Computed values

We ran r2SCAN+rVV10 on initially bare α-Al2O3(1-102), after replacing 4.1 O per nm² by S (surface area of 1.22 nm² per cell) (remark: from a provisional projection) and found that its mean ICOHP of the intact back bonds to O before the modification (surface Al bonded to 1 S of the added atoms) is -4.73 eV and its mean ICOHP of the intact back bonds to O after the modification (surface Al bonded to 1 S of the added atoms) is -4.50 eV.
When a-TiO2(001) (a = anatase), initially bare, with 3.1 O per nm² each replaced by 2 Br (surface area of 1.28 nm² per cell) is calculated with r2SCAN+rVV10 (remark: a rebuilt layer, which a real surface needn't reach; from a provisional projection; the starting surface has a lower form), the mean ICOHP of the intact back bonds to O before the modification (surface Ti bonded to 1 Br of the added atoms) is -4.58 eV and the mean ICOHP of the intact back bonds to O after the modification (surface Ti bonded to 1 Br of the added atoms) is -4.69 eV.